Formula, Symmetry, Case, Method, Ionization energy [eV]
(10-11)-oriented Eu3As2S8 surface, No. 167, "outermost layer S, subsurface As, from the bulk band edges", r²SCAN+rVV10, 4.7